Computed values

According to PBEsol, NiAs-type SnCu (#194) has an electronic density of states near the Fermi level (within about 0.4 eV) of 0.314 states/eV per atom.
According to r²SCAN, the point defect W_Nb⁰ in Nb₂W₃ (#139) (25-atom simulation cell) has an electronic density of states near the Fermi level (within about 0.4 eV) of 0.492 states/eV per atom.
According to PBEsol, the point defect V_Pd⁰ (site 2 of 3) in Y₃Pd₄ (#148) (28-atom simulation cell) has an electronic density of states near the Fermi level (within about 0.4 eV) of 0.568 states/eV per atom.
At the PBEsol level, the point defect Sb_Ge in ThNi₂Ge₂ (#139) (ε_biaxial = +0.75%, strain plane (001) in the ordered-cell basis, Sb doping level 25%) shows an electronic density of states near the Fermi level (within about 0.4 eV) of 0.507 states/eV per atom.
At the r²SCAN level, the point defect Mgᵢ⁰ in Mg₇La (#123) (64-atom supercell at +2% (001) epitaxial strain) shows an electronic density of states near the Fermi level (within about 0.4 eV) of 0.467 states/eV per atom.
According to PBEsol, Au₂PbP₂ (#63) has an electronic density of states near the Fermi level (within about 0.4 eV) of 0.305 states/eV per atom.
At the PBE+D3(BJ) level, a neutral Al vacancy in RuPd4AlI2 (I4/mmm) (32-atom cell) shows an electronic density of states near the Fermi level (within about 0.4 eV) of 0.881 states/eV per atom.
According to PBEsol, the point defect V_Si⁰ (site 3 of 5) in CSi₇ (#38) (32-atom simulation cell) has an electronic density of states near the Fermi level (within about 0.4 eV) of 0.237 states/eV per atom.
At the PBE level, a neutral Ti-on-Ta antisite in TaTi3Si2Ge2 (Pmmm) (32-atom cell) shows an electronic density of states near the Fermi level (within about 0.4 eV) of 0.619 states/eV per atom.
According to WC, the point defect Mn_Cu (next to 2 Ag, 6 Cu and 4 Pt) in PtAgCu₂ (#25) (12.5% Mn-doped) has an electronic density of states near the Fermi level (within about 0.4 eV) of 0.362 states/eV per atom, a spin polarisation of the electronic states near the Fermi level of 5.69 %, a net μ_spin per cell of 4.359 μB and a maximum site-projected spin moment of 3.777 μB.
At the PBEsol level, the point defect Na_Hf in HfZr₂N₃ (#164) (25% Na-doped) shows an electronic density of states near the Fermi level (within about 0.4 eV) of 0.291 states/eV per atom.
According to r²SCAN, the point defect Vac_Nb⁰ (6-fold site) in Ta₃Nb₂VN₆ (#143) (36-atom simulation cell) has an electronic density of states near the Fermi level (within about 0.4 eV) of 0.240 states/eV per atom.